Calculated properties

Within r²SCAN+rVV10, the band of the bend of SiH bonded to three Si (4 modes per cell) beside the reacting site before the step Ga(CH3)3(g) → Ga(CH3)2* + CH3* (at two bonded surface atoms (bare Si and bare Si)) on otherwise hydrogen-terminated Si(110) surface (A_cell = 1.3 nm²) is found to have an intensity-weighted average harmonic wavenumber of 630 cm-1 and a harmonic vibrational frequency upon H-to-D isotopic substitution of 470 cm-1.
Within r²SCAN+rVV10, a loss peak (mostly the O-H stretch of OH bonded to Si and Y) in the infrared difference spectrum (after less before, reacting groups only, field normal to the surface, 20 cm-1 line width) of the step Y-O-H* + HfCl4 → Y-O-HfCl3* + HCl (earlier: YCp3 binds at O-H and loses Cp as CpH, then H2O replaces the grafted group's Cp with OH, releasing CpH (twice)) on α-cristobalite SiO2(101) with 4.9 single silanols per nm² (1.6 nm² cell) (remark: such values missed their lab check in r2SCAN+rVV10; one OH had gained or lost an atom beforehand, which the equation doesn't show; noisy force constants; the product may have lower forms) is found to have a harmonic vibrational wavenumber ν̃ of 3830 cm-1.